Calculated properties

formula; space group; case; functional; remark; energy of substitution [eV]
Ta₇Cu₆; R3̄m, #166; Hf substitutional on Ta (Hf_Ta) (12-fold site), 1 out of 28; r2SCAN+SOC; doubtful: it includes the strain energy of another functional's geometry; 0.06
La₅SnTe₄; I4/m, #87; Lu substitutional on La (Lu_La) (next to 1 Sn and 5 Te), 1 out of 15; optPBE-vdW; -; 1.01
PdAl₄Si; R3̄m, #166; Ge substitutional on Al (Ge_Al) (4-fold site), 1 out of 16; N12; doubtful; 0.16
Cd₅ZnS₄Se₂; Pmm2, #25; Hg substitutional on Cd (Hg_Cd) (next to 2 S and 2 Se), 1 out of 20; r2SCAN+SOC; doubtful: it includes the strain energy of another functional's geometry; 1.06
In5GaAs4Sb2; Pmm2; Sn substituting for In (site 1 of 5), 1 in 10; LDA; doubtful: it includes the strain energy of another functional's geometry; 0.72
Li2CaMgCl6; R3; Ag substituting for Mg, 1 in 4; HSE06; doubtful: it includes the strain energy of another functional's geometry; 5.38
Hf₃Zr₃FeBi₂; P31m, #157; Ti substitutional on Zr (Ti_Zr), 1 out of 9; r2SCAN-L; doubtful: it includes the strain energy of another functional's geometry; 0.37
Zr₂PS₂; R3̄m, #166; Se substitutional on S (Se_S), 1 out of 14; MACE-MPA-0 (machine-learned potential); doubtful: it includes the strain energy of another functional's geometry; 0.26